Calculated properties

* Ni5Al6 (Immm), biaxial ε∥ = +2%, (001) plane: r2SCAN density of states within about 0.4 eV of the Fermi energy 0.389 states/eV per atom, ΔE vs. the undeformed cell 9.636 meV/atom, mean in-plane normal stress in the tension-positive convention 5.937 GPa
* RhIn2 (I4/mcm): HSE06 density of states within about 0.4 eV of the Fermi energy 0.409 states/eV per atom
* Mo2Ti3Hf2N7 (R3m), lattice fixed to that of Cr2Ti3Hf2N7: r²SCAN+rVV10 density of states within about 0.4 eV of the Fermi energy 0.433 states/eV per atom
* Zr4Co3NiSi4 (I-42m), biaxial ε∥ = +1%, (001) plane: r2SCAN density of states within about 0.4 eV of the Fermi energy 0.799 states/eV per atom, spin polarization ratio near the Fermi energy -47.31 %, largest single-site spin moment (m_max) 0.826 μB
* Fe3PdNi12 (P4/mmm), +3% shear strain between [001] and [110]: r2SCAN density of states within about 0.4 eV of the Fermi energy 0.738 states/eV per atom, spin polarization ratio near the Fermi energy -61.60 %, largest single-site spin moment (m_max) 3.134 μB
* HfTi3Sn2 (P-3m1), P-3m1 configuration, 43% heteroatomic pairs: rSCAN density of states within about 0.4 eV of the Fermi energy 0.770 states/eV per atom
* Nb3Ru5Ni4 (Pmmm): HISS density of states within about 0.4 eV of the Fermi energy 0.432 states/eV per atom
* NbV2W9 (Immm), +5.4% shear deformation between [010] and [001]: HSE06 density of states within about 0.4 eV of the Fermi energy 0.352 states/eV per atom, ΔE vs. the undeformed cell 16.05 meV/atom, shear component of the stress tensor 5.971 GPa